According to r²SCAN+rVV10, the reaction Al(acnac)3* + 3 H* (on O) → Al vacancy holding 3 H + Al(acnac)3(g) (acnac = 4-iminopent-2-en-2-olate) at a top Al atom (originally bonded to 3 O) on clean (0001)-oriented α-Al₂O₃ slab (periodic surface cell, 1.37 nm² in area) (remark: not checked against measurements; a state may be metastable; crowded by its periodic images) has a desorption energy (E_des) of the etch product of 4.99 eV.